Simulation summary

At the r²SCAN level, MgIrLi<sub>2</sub> in I4/mmm shows an a of 3.827 Å, a c of 7.929 Å, a theoretical density of 6.590 g/cc and an average nearest-neighbor distance of 2.706 Å.

At the GW (G0W0@PBE) level, TiS in P-6m2 (under 8 GPa) shows an average DOS within approximately ±0.2 eV of the Fermi level of 0.128 states/eV per atom.